Computed values

compound, system, method, remark, result
the reaction BOC(CH3)(CHC(CH3)(O))* → acac* + B* on Rh(211), acac: acetylacetonate, harmonic transition-state theory on optB88-vdW//rev-vdW-DF2, the same calculation in rev-vdW-DF2 missed its lab check on barriers, "200 °C forward rate constant, log10(k/s⁻¹) 0.3; 300 °C forward rate constant, log10(k/s⁻¹) 2.6; 400 °C forward rate constant, log10(k/s⁻¹) 4.2; log10 of the site-normalized backward rate constant in s⁻¹ at unit coverages, 300 °C 5.3"
gas-phase reaction HfCl4 + Si(OH)(CH3)(OSiH3)2 → Hf(OSi(CH3)(OSiH3)2)Cl3 + HCl, second reactant: a molecular model of a silanol beside a methyl; surface modeled: a low-k organosilicate, ωB97X-D3(BJ), -, entropy change of the reaction at 298 K and 1 bar -46.3 J/(mol K); zero-point energy correction to the reaction enthalpy -7.1 kJ mol⁻¹